DFT results

WC gives CoNi2In2 [P3m1] a mean density of states in a window of roughly ±0.2 eV centred on E_F of 1.029 states/eV per atom, a spin polarisation near the Fermi level of -36.34 % and a largest atomic spin magnetic moment of 1.016 μ_B. optB88-vdW predicts that ZnAgRhY [F-43m, cubic] has a mean density of states in a window of roughly ±0.2 eV centred on E_F of 0.578 states/eV per atom and a ⟨v_F⟩ of 5.500 10⁵ m/s. WC predicts that FeSi-type AlPt ((111) in-plane biaxial strain of +1.6%, no out-of-plane cell relaxation) has a mean density of states in a window of roughly ±0.2 eV centred on E_F of 0.223 states/eV per atom. DFT (r2SCAN) gives Mo4TiNb2 [R3m, rhombohedral] a mean density of states in a window of roughly ±0.2 eV centred on E_F of 0.771 states/eV per atom. DFT (PBEsol) gives Zn2Ba2SiGe [P-6m2, hexagonal] (fixed Ba2Zn2SiSn cell) a mean density of states in a window of roughly ±0.2 eV centred on E_F of 0.251 states/eV per atom. PBEsol+SOC predicts that Ga2Ag3Dy [P6/mmm, hexagonal] (remark: doubtful) has a mean density of states in a window of roughly ±0.2 eV centred on E_F of 1.357 states/eV per atom. DFT (r2SCAN) gives Pt3Ti2Mg [P4/mmm, tetragonal] a mean density of states in a window of roughly ±0.2 eV centred on E_F of 0.792 states/eV per atom. r2SCAN+rVV10 predicts that Ti3CuRh2 [Cmmm, orthorhombic] (fixed Rh2CuAl3 cell) has a mean density of states in a window of roughly ±0.2 eV centred on E_F of 0.699 states/eV per atom. DFT (PBEsol) gives ordered Zr0.5Ti0.5Si2 [C2/m, monoclinic] a mean density of states in a window of roughly ±0.2 eV centred on E_F of 0.620 states/eV per atom, a free-carrier plasma energy averaged over all directions of 5.367 eV and a (ρλ)_avg over directions of 10.73 10⁻¹⁶ Ω m². r2SCAN+D3(BJ) gives ZnPtV6 [Pm-3, cubic] (remark: doubtful: the average over energy may be far from the value at the Fermi level itself, and can even change the other way) a mean density of states in a window of roughly ±0.2 eV centred on E_F of 1.131 states/eV per atom. rVV10 gives ScZrP [P4/nmm] (on the lattice of ScTiP) a mean density of states in a window of roughly ±0.2 eV centred on E_F of 0.772 states/eV per atom. rVV10 predicts that OsOCl2 [Immm, orthorhombic] has a mean density of states in a window of roughly ±0.2 eV centred on E_F of 0.235 states/eV per atom and a ⟨v_F⟩ of 7.679 10⁵ m/s. DFT (r2SCAN) gives Ni2Ge [P6_3/mmc, hexagonal] (biaxial ε_∥ = +0.5%, (11-20) plane) a mean density of states in a window of roughly ±0.2 eV centred on E_F of 0.589 states/eV per atom, an elastic strain energy of 0.477 meV atom⁻¹ and an average in-plane stress (σ_xx + σ_yy)/2 (tensile > 0) of 1.153 GPa. HISS gives ZnPd4La [Cmmm, orthorhombic] (biaxial ε_∥ = -1.5%, (100) plane) a mean density of states in a window of roughly ±0.2 eV centred on E_F of 0.254 states/eV per atom, an elastic strain energy of 5.254 meV atom⁻¹ and an average in-plane stress (σ_xx + σ_yy)/2 (tensile > 0) of -3.158 GPa. DFT (r2SCAN) gives Rh2Ti [Cmmm, orthorhombic] (biaxial ε_∥ = +1%, (001) plane) a mean density of states in a window of roughly ±0.2 eV centred on E_F of 0.658 states/eV per atom, an elastic strain energy of 2.971 meV atom⁻¹ and an average in-plane stress (σ_xx + σ_yy)/2 (tensile > 0) of 3.146 GPa. hybrid DFT (HSE06) gives Sn2Cu [R-3m, rhombohedral] (fixed AuSn2 cell) a mean density of states in a window of roughly ±0.2 eV centred on E_F of 0.457 states/eV per atom.